DFT results

At the DFT-LDA level, the (110) Ag8Ni surface (I4/mmm, No. 139) (d_slab = 12.0 Å) (remark: doubtful: it includes the strain energy of another functional's geometry) shows a specific surface energy of 1.37 J m⁻².
According to HISS, the (110) MgRu2V surface (P4/mmm, No. 123) (d_slab = 4.2 Å) has a density of states within about 0.2 eV of the Fermi energy of 0.584 states/eV per atom.
According to HSE, the (10-10) Al3PdTa2 surface (P63/mmc, No. 194) (d_slab = 8.9 Å) has a density of states within about 0.2 eV of the Fermi energy of 0.497 states/eV per atom.
According to GGA-PBEsol, O5Sc2Sr2 (C2/m, No. 12) has a me* of 0.89 m₀.
At the HISS level, the (100) Au6HfMg5 surface (C2/m, No. 12) (d_slab = 7.0 Å) shows an E_vac − EF of 4.08 eV.
At the GGA-PBEsol level, a neutral tellurium antisite on the iodine site in Cl4Cs2I2Te (I4/m, No. 87) (36-site supercell) shows a cell spin magnetic moment of 1 μB and a highest spin moment of any atom of 0.534 μB.
According to HSE, AlTi3 (Pmmn, No. 59) has a calculated band gap Eg of 0.00 eV. In the lab, AlTi3 (P63/mmc) shows a band gap of 0 eV (metallic, no gap).
According to HSE, the (100) Ga2Ti2Y surface (I4/mmm, No. 139) (d_slab = 4.0 Å) (remark: doubtful: it includes the strain energy of another functional's geometry) has a specific surface energy of 1.58 J m⁻².